First-principles data

Cr3Ga (Pm-3n) was studied in DFT-r2SCAN, where its mean Bader basin volume (Cr) equals 13.3 Å³ and its mean Bader basin volume (Ga) equals 17.4 Å³.
Pd4Sn3Si (Pm, monoclinic) was studied in DFT-r2SCAN, where its reflectance (450 nm) equals 57 %, its reflectance (550 nm) equals 58 %, its reflectance (633 nm) equals 59 % and its reflectance (650 nm) equals 58 %.
Within r²SCAN+rVV10, K2PdI4 (I4/mmm, tetragonal) is found to have an electron mass (in the ab plane) of 0.44 m_e and an electron mass (along c) of 50 m_e.
Within r²SCAN+U, Na2MnO2 (C2/c, monoclinic) is found to have an elastic constant (C11) of 118 GPa, an elastic constant (C12) of 47.9 GPa, an elastic constant (C13) of 35.8 GPa, an elastic constant (C22) of 80.4 GPa, an elastic constant (C23) of 46.5 GPa and an elastic constant (C33) of 135 GPa.